Calculated properties

a (100) superlattice of anatase TiO2 and ZrO2 (3 and 1 cation planes in turn, stress-free, space group P21/m, the ideal anatase cell's axes) was studied in PBEsol on r2SCAN+rVV10 geometries (remark: this method missed its lab check), where its a-axis high-frequency permittivity ε∞ equals 6.25, its bb component of the electronic dielectric tensor equals 6.12 and its high-frequency relative permittivity parallel to the c axis equals 5.70.

Within LDA, Ruddlesden-Popper Sr5Ti4O13 with 1 Ti replaced by Zr per 2 formula units (zero-stress equilibrium, C2 structure, high-symmetry RP parent axes a ≤ b) (remark: the same calculation in PBEsol on the r2SCAN+rVV10 structure missed its lab check) is found to have an a-axis high-frequency permittivity ε∞ of 5.67, a bb component of the electronic dielectric tensor of 5.67 and a high-frequency relative permittivity parallel to the c axis of 5.52.

Bi-doped rutile TiO2 with 1 Bi replacing Ti and 1 interstitial H per 16 formula units (energetically most favorable arrangement found, stress-free (P1), referred to the ideal rutile cell with a ≤ b) was studied in LDA (remark: the same calculation in PBEsol on the r2SCAN+rVV10 structure missed its lab check; the rutile cell can't hold a distortion that may lower it), where its a-axis high-frequency permittivity ε∞ equals 7.35, its bb component of the electronic dielectric tensor equals 7.44 and its high-frequency relative permittivity parallel to the c axis equals 8.64.

Within GGA-PBEsol, a perovskite cell of 8 BaZrO3 units with co-substitution of 1 Zr by Y and 1 O by F (minimum-energy configuration among those sampled, fully optimized, Cm symmetry, a ≤ b ≤ c in pseudocubic notation) (remark: the same calculation in PBEsol on the r2SCAN+rVV10 structure missed its lab check) is found to have an a-axis high-frequency permittivity ε∞ of 4.70, a bb component of the electronic dielectric tensor of 4.80 and a high-frequency relative permittivity parallel to the c axis of 4.80.

Within LDA, rock-salt MgO with 1 Ti for Mg and 1 Mg vacancy in 16 formula units (lowest arrangement found, stress-free, space group I4/mmm, pseudocubic axes a ≤ b ≤ c) (remark: the same calculation in PBEsol on the r2SCAN+rVV10 structure missed its lab check) is found to have an a-axis high-frequency permittivity ε∞ of 3.42, a bb component of the electronic dielectric tensor of 3.42 and a high-frequency relative permittivity parallel to the c axis of 3.37.

Within PBEsol on r2SCAN+rVV10 geometries, a periodic (110) heterostructure of alternating SrTiO3 and SrHfO3 perovskite layers (1:3 cation-layer sequence, relaxed to zero stress, P21, apc ≤ bpc) (remark: this method missed its lab check) is found to have an a-axis high-frequency permittivity ε∞ of 4.75, a bb component of the electronic dielectric tensor of 4.75 and a high-frequency relative permittivity parallel to the c axis of 4.60.

anatase TiO2 co-doped with 1 Gd substituting for Ti and 1 interstitial H per 16 formula units (most favorable arrangement found, P1 symmetry, no external stress, a ≤ b in the ideal anatase frame) was studied in LDA (remark: the same calculation in PBEsol on the r2SCAN+rVV10 structure missed its lab check), where its a-axis high-frequency permittivity ε∞ equals 6.42, its bb component of the electronic dielectric tensor equals 6.61 and its high-frequency relative permittivity parallel to the c axis equals 5.98.

Within GGA-PBEsol, Cd-substituted perovskite BaTiO3 (1 Cd on Ba sites per 8 formula units) (stress-free, space group Amm2, pseudocubic axes a ≤ b ≤ c) (remark: the same calculation in PBEsol on the r2SCAN+rVV10 structure missed its lab check; functionals give different space groups) is found to have an a-axis high-frequency permittivity ε∞ of 6.43, a bb component of the electronic dielectric tensor of 5.91 and a high-frequency relative permittivity parallel to the c axis of 5.91.

perovskite CaTiO3 containing 2 K-for-Ca substitution(s) and 1 O vacancy among 8 formula units (configuration: lowest-energy found, stress: none, space group: Pm, axes: pseudocubic (a ≤ b ≤ c)) was studied in LDA (remark: the same calculation in PBEsol on the r2SCAN+rVV10 structure missed its lab check), where its a-axis high-frequency permittivity ε∞ equals 5.98, its bb component of the electronic dielectric tensor equals 6.13 and its high-frequency relative permittivity parallel to the c axis equals 5.99.

Within GGA-PBEsol, perovskite-phase BaZrO3 with 1 aluminum and 1 tantalum co-substituted for zirconium in every 8 formula units (lowest arrangement found, stress-free, space group Pm-3m, pseudocubic axes a ≤ b ≤ c) (remark: the same calculation in PBEsol on the r2SCAN+rVV10 structure missed its lab check; its symmetry isn't settled) is found to have an a-axis high-frequency permittivity ε∞ of 4.93, a bb component of the electronic dielectric tensor of 4.93 and a high-frequency relative permittivity parallel to the c axis of 4.93.

perovskite-phase BaTiO3 with 1 magnesium and 2 niobium co-substituted for titanium in every 8 formula units (minimum-energy configuration among those sampled, fully optimized, Cm symmetry, a ≤ b ≤ c in pseudocubic notation) was studied in PBEsol on r2SCAN+rVV10 geometries (remark: this method missed its lab check), where its a-axis high-frequency permittivity ε∞ equals 5.63, its bb component of the electronic dielectric tensor equals 5.55 and its high-frequency relative permittivity parallel to the c axis equals 5.55.

a perovskite cell of 8 BaZrO3 units with co-substitution of 1 Zr by In and 1 O by F (configuration: lowest-energy found, stress: none, space group: Pm, axes: pseudocubic (a ≤ b ≤ c)) was studied in GGA-PBEsol (remark: the same calculation in PBEsol on the r2SCAN+rVV10 structure missed its lab check; its symmetry isn't settled), where its a-axis high-frequency permittivity ε∞ equals 4.79, its bb component of the electronic dielectric tensor equals 4.85 and its high-frequency relative permittivity parallel to the c axis equals 4.72.